Calculated properties

[DFT (PBE)] TiSi2, (001) film, about 8 Å thick: WF = 3.7 eV
[MACE-MPA-0 (machine-learned potential)] VSiC2 (P3m1, #156): VRH shear modulus G = 62.07 GPa, VRH-averaged elastic modulus E = 167.1 GPa, elastic tensor component C11 = 291.4 GPa, elastic tensor component C12 = 121.7 GPa, elastic tensor component C13 = 127.3 GPa, elastic tensor component C33 = 292.8 GPa
[HSE06@PBE] disodium acetylide (NaC) (I4_1/acd, #142), (110) facet, slab thickness = 4.8 Å: theoretical energy gap = 4.8 eV
[PET-OMAD-S+D3(BJ) (machine-learned potential)] Cd3ZnSe4 (Cm): volume = 26 A^3/atom